DFT results

orthorhombic ZrSi2(021) on hexagonal Li3P(0001) was studied in r2SCAN+rVV10, where its shortest nearest-neighbor distance across the interface equals 2.26 angstrom and its interface dipole barrier equals 2.46 eV.

cubic CsAu(110) covered by orthorhombic ZrSi2(021) was studied in r2SCAN+rVV10 with HSE06 band edges (remark: this method failed a lab check: a barrier's change between two metals on one substrate), where its n-type barrier height equals -0.124 eV and its p-type barrier height equals 1.19 eV.

Within r2SCAN+rVV10, the Ni(111)–ZnO(10−10) (wurtzite type) interface is found to have an interfacial spacing d of 2.00 angstrom.

Within r2SCAN+rVV10 with HSE06 band edges, the monoclinic SrBi2O4(100)/tetragonal HfO2(001) heterojunction, coincidence cell 2 is found to have a valence band offset of the film with respect to the substrate of 1.21 eV and a conduction band offset of the film with respect to the substrate of -1.56 eV.